DFT results

With rev-vdW-DF2, we obtain for O in place of one Ti atom 1.3 Å below the Si-terminated C49-TiSi2(021) surface (axes a < c < b, O relaxes off the site) (remark: this method missed its lab check on pure metals; the real surface would probably be partly covered by its own adatoms) a substitution energy (O taken from gaseous H2O minus H2, Ti returned to solid Ti) of 1.73 eV and a segregation energy (from the like site 4.5 Å deep, negative if this site is favored) of -1.57 eV.
Calculations on Mo substituting for one Ru atom 2.3 Å beneath the stepped Ru(10-15) surface with rev-vdW-DF2 (remark: this method missed its lab check on pure metals) yield a substitution energy (Mo taken from solid Mo, Ru returned to solid Ru) of -0.59 eV and a segregation energy (from the like site 3.9 Å deep, negative if this site is favored) of -0.23 eV.
Calculations on a single P_Al defect in the first atomic layer of IrAl(110) (Al/Ir termination) with rev-vdW-DF2 (remark: this method missed its lab check on pure metals) yield a substitution energy (P taken from gaseous PH3 minus 3/2 H2, Al returned to solid Al) of 0.73 eV and a segregation energy (from the like site 4.4 Å deep, negative if this site is favored) of -1.70 eV.
With BEEF-vdW on rescaled rev-vdW-DF2 geometries, we obtain for the Si-terminated tetragonal MoSi2(112) surface with one Si atom at 4.4 Å depth replaced by Rh (remark: the same calculation in rev-vdW-DF2 missed its lab check on pure metals) a substitution energy (Rh taken from solid Rh, Si returned to solid Si) of 2.37 eV.
With BEEF-vdW on rescaled rev-vdW-DF2 geometries, we obtain for the MnP-type RhSi(011) slab in which one Rh atom 0.5 Å below the Si-terminated surface is replaced by Sb (lattice constants ordered b < a < c, antimony displaced from the site upon relaxation) (remark: the same calculation in rev-vdW-DF2 missed its lab check on pure metals; metastable, as the impurity lies lower away from the site) a substitution energy (Sb taken from gaseous SbH3 minus 3/2 H2, Rh returned to solid Rh) of 0.16 eV.
Calculations on the NbSi2(10-12) slab with one Ag atom substituted at the Nb site 0.7 Å below its Si-terminated surface with RPBE on rescaled rev-vdW-DF2 geometries (remark: the same calculation in rev-vdW-DF2 missed its lab check on pure metals; a host atom moved far off its site) yield a substitution energy (Ag taken from solid Ag, Nb returned to solid Nb) of 1.87 eV and a segregation energy (from the like site 4.1 Å deep, negative if this site is favored) of -1.68 eV.
With RPBE on rescaled rev-vdW-DF2 geometries, we obtain for B in place of one Rh atom 0.7 Å below the stepped Rh(211) surface (B relaxes off the site) (remark: the same calculation in rev-vdW-DF2 missed its lab check on pure metals; metastable, as a structure with a displaced host atom lies lower) a substitution energy (B taken from gaseous BH3 minus 3/2 H2, Rh returned to solid Rh) of -0.67 eV and a segregation energy (from the like site 4.5 Å deep, negative if this site is favored) of -0.90 eV.
With rev-vdW-DF2, we obtain for W in place of one Ru atom 4.3 Å below the Al-terminated RuAl(100) surface (remark: this method missed its lab check on pure metals) a substitution energy (W taken from solid W, Ru returned to solid Ru) of 1.28 eV.
Calculations on Al/Sc-terminated Al3Sc(111) with one Sc atom 2.6 Å below the surface replaced by Si with RPBE on rescaled rev-vdW-DF2 geometries (remark: the same calculation in rev-vdW-DF2 missed its lab check on pure metals) yield a substitution energy (Si taken from solid Si, Sc returned to solid Sc) of 2.63 eV and a segregation energy (from the like site 4.9 Å deep, negative if this site is favored) of -0.32 eV.
Calculations on Ni/Si-terminated NiSi(111) with one Si atom 2.5 Å below the surface replaced by Pt (b < a < c setting) with RPBE on rescaled rev-vdW-DF2 geometries (remark: the same calculation in rev-vdW-DF2 missed its lab check on pure metals) yield a substitution energy (Pt taken from solid Pt, Si returned to solid Si) of 0.86 eV and a segregation energy (from the like site 4.9 Å deep, negative if this site is favored) of -0.38 eV.
Calculations on Co/Si-terminated CoSi(100) with one Si atom 4.4 Å below the surface replaced by Nb with rev-vdW-DF2 (remark: this method missed its lab check on pure metals; the clean slab may be magnetic) yield a substitution energy (Nb taken from solid Nb, Si returned to solid Si) of 1.36 eV.
Calculations on In in place of one Ti atom 1.3 Å below the Al-terminated Al3Ti(110) surface (In relaxes off the site) with BEEF-vdW on rescaled rev-vdW-DF2 geometries (remark: the same calculation in rev-vdW-DF2 missed its lab check on pure metals; not fully relaxed) yield a substitution energy (In taken from gaseous InH3 minus 3/2 H2, Ti returned to solid Ti) of -0.20 eV and a segregation energy (from the like site 4.0 Å deep, negative if this site is favored) of -0.53 eV.
With BEEF-vdW on rescaled rev-vdW-DF2 geometries, we obtain for a substitutional P impurity at a lattice site 3.8 Å beneath the (100) surface of Ir (remark: the same calculation in rev-vdW-DF2 missed its lab check on pure metals; the real surface reconstructs, unlike this one) a substitution energy (P taken from gaseous PH3 minus 3/2 H2, Ir returned to solid Ir) of 1.22 eV.
Calculations on Sb filling a single Ni vacancy 4.4 Å beneath the δ-Ni2Si(100) surface with Ni termination (b < a < c setting) with r2SCAN+rVV10 on rescaled rev-vdW-DF2 geometries (remark: the same calculation in rev-vdW-DF2 missed its lab check on pure metals; the clean slab may be magnetic; run without spin, though it may be magnetic) yield a substitution energy (Sb taken from gaseous SbH3 minus 3/2 H2, Ni returned to ferromagnetic solid Ni) of 2.70 eV.
With r2SCAN+rVV10 on rescaled rev-vdW-DF2 geometries, we obtain for copper incorporated at one Si lattice site 3.1 Å beneath the PtSi(011) surface (Si-terminated) (b < a < c setting) (remark: the same calculation in rev-vdW-DF2 missed its lab check on pure metals) a substitution energy (Cu taken from solid Cu, Si returned to solid Si) of 0.65 eV and a segregation energy (from the like site 5.1 Å deep, negative if this site is favored) of 0.17 eV.
With RPBE on rescaled rev-vdW-DF2 geometries, we obtain for a substitutional Zn impurity at a lattice site 1.2 Å beneath the (110) surface of Cu (remark: the same calculation in rev-vdW-DF2 missed its lab check on pure metals) a substitution energy (Zn taken from solid Zn, Cu returned to solid Cu) of -0.28 eV and a segregation energy (from the like site 3.7 Å deep, negative if this site is favored) of -0.07 eV.
Calculations on a substitutional Ag impurity at a lattice site 2.1 Å beneath the (110) surface of Mo with rev-vdW-DF2 (remark: this method missed its lab check on pure metals) yield a substitution energy (Ag taken from solid Ag, Mo returned to solid Mo) of 1.93 eV and a segregation energy (from the like site 4.4 Å deep, negative if this site is favored) of 0.08 eV.
Calculations on a substitutional Ru impurity at a lattice site 4.6 Å beneath the (100) surface of W with RPBE on rescaled rev-vdW-DF2 geometries (remark: the same calculation in rev-vdW-DF2 missed its lab check on pure metals) yield a substitution energy (Ru taken from solid Ru, W returned to solid W) of 0.57 eV.
With r2SCAN+rVV10 on rescaled rev-vdW-DF2 geometries, we obtain for Si-terminated ZrSi2(021) with one Si atom in the surface plane replaced by Br (axes c < a < b, Br relaxes off the site) (remark: the same calculation in rev-vdW-DF2 missed its lab check on pure metals) a substitution energy (Br taken from gaseous HBr minus ½ H2, Si returned to solid Si) of -2.13 eV and a segregation energy (from the like site 5.6 Å deep, negative if this site is favored) of -4.60 eV.
Calculations on the Ru_Al defect 2.7 Å beneath the Al-terminated (110) surface of γ-TiAl (indices given with respect to the four-atom unit cell) with rev-vdW-DF2 (remark: this method missed its lab check on pure metals) yield a substitution energy (Ru taken from solid Ru, Al returned to solid Al) of -0.16 eV and a segregation energy (from the like site 5.5 Å deep, negative if this site is favored) of 0.02 eV.
With rev-vdW-DF2, we obtain for a substitutional Cu impurity at a lattice site 2.2 Å beneath the (110) surface of Ta (remark: this method missed its lab check on pure metals) a substitution energy (Cu taken from solid Cu, Ta returned to solid Ta) of 0.92 eV and a segregation energy (from the like site 4.6 Å deep, negative if this site is favored) of 0.31 eV.
Calculations on a single B_Al defect in the first atomic layer of NiAl(110) (Al/Ni termination) with r2SCAN+rVV10 on rescaled rev-vdW-DF2 geometries (remark: the same calculation in rev-vdW-DF2 missed its lab check on pure metals) yield a substitution energy (B taken from gaseous BH3 minus 3/2 H2, Al returned to solid Al) of 1.21 eV and a segregation energy (from the like site 4.2 Å deep, negative if this site is favored) of -0.04 eV.
With r2SCAN+rVV10 on rescaled rev-vdW-DF2 geometries, we obtain for a substitutional Zn impurity at a lattice site 2.3 Å beneath the (111) surface of Pd (remark: the same calculation in rev-vdW-DF2 missed its lab check on pure metals) a substitution energy (Zn taken from solid Zn, Pd returned to solid Pd) of -1.69 eV and a segregation energy (from the like site 4.5 Å deep, negative if this site is favored) of -0.10 eV.
Calculations on O in place of one Ru atom 4.2 Å below the Ru/Si-terminated CsCl-type RuSi(110) surface (O relaxes off the site) with rev-vdW-DF2 (remark: this method missed its lab check on pure metals) yield a substitution energy (O taken from gaseous H2O minus H2, Ru returned to solid Ru) of 3.48 eV.
Calculations on silver incorporated at one Si lattice site 1.5 Å beneath the CoSi2(111) surface (Si-terminated) (silver relaxes away from the ideal site) with BEEF-vdW on rescaled rev-vdW-DF2 geometries (remark: the same calculation in rev-vdW-DF2 missed its lab check on pure metals; the thin clean slab is slightly more stable with its upper planes slid) yield a substitution energy (Ag taken from solid Ag, Si returned to solid Si) of 1.45 eV and a segregation energy (from the like site 6.1 Å deep, negative if this site is favored) of -0.87 eV.
Calculations on Ru in place of one Si atom in the top plane of the Si-terminated NiSi2(111) surface (Ru relaxes off the site) with r2SCAN+rVV10 on rescaled rev-vdW-DF2 geometries (remark: the same calculation in rev-vdW-DF2 missed its lab check on pure metals) yield a substitution energy (Ru taken from solid Ru, Si returned to solid Si) of 0.21 eV and a segregation energy (from the like site 4.6 Å deep, negative if this site is favored) of -0.06 eV.